formula  symmetry  system  theory  remark  result
YbPtGe  Pnma  (010) surface, 8.7 Å film  r2SCAN+D3(BJ)-ATM  doubtful  average DOS within approximately ±0.2 eV of the Fermi level 2.651 states/eV per atom
tetragonal CrAl(110) surface  P4/nmm  12.6 Å thick layer  PET-OMat-S (machine-learned potential)  -  surface energy σ 1.89 J/m2
Gd6MoO12  R-3  N substituting for O (next to 4 Gd), 8.33% N  revM06  doubtful  calculated max. energy gap near E_F 3.840 eV; calculated occupied-unoccupied gap 3.840 eV; net μ_spin per cell 41 μ_B; highest spin moment of any atom 6.919 μ_B
cubic RhInBi(110) surface  F-43m  11.4 Å thick layer  r2SCAN+SOC  doubtful  average DOS within approximately ±0.2 eV of the Fermi level 0.490 states/eV per atom
trigonal Ni2In3  P-3m1  Pt_Ni center, 1 out of 12  r²SCAN  -  unit-cell parameter a 4.396 Å; c-axis lattice parameter 5.328 Å; ⟨d⟩ from the doped site to its 11 NNs 2.819 Å; lattice volume change on a per-atom basis 1.346 %
Ti2Pt3Cu3  R32  Zn substituting for Pt, 1 in 12  r2SCAN+SOC  doubtful: it includes the strain energy of another functional's geometry  ΔE_sub 0.98 eV
triclinic InGaB2As4  P1  -  SevenNet-0 (machine-learned potential)  -  formation energy from the elements 0.01 eV/atom
trigonal Cd4Zn2S5Se  P3m1  neutral v_Cd center (site 4 of 4), 36-atom supercell  GGA-PBEsol  doubtful  net μ_spin per cell 0.215 μ_B; highest spin moment of any atom 0.031 μ_B
orthorhombic Y5Ru2Au  Fmmm  Ni_Au center, 1 out of 4  optB88-vdW  -  average DOS within approximately ±0.4 eV of the Fermi level 0.812 states/eV per atom
monoclinic Ag8Al3Ga  Cm  -  GGA-PBEsol  -  V/N 16.2 Å^3/atom
rhombohedral Rb4BeP2(11-20) surface  R-3m  5.7 Å thick layer  PET-MAD-S 1.6 (machine-learned potential)  -  surface energy σ 0.23 J/m2
orthorhombic Ti3Ge  Cmcm  -  r²SCAN  -  average DOS within approximately ±0.2 eV of the Fermi level 0.748 states/eV per atom